Computed values

Ga2HgSe2 in R-3m
functional: r2SCAN+rVV10
magnetization M: 0.00 μ_B/atom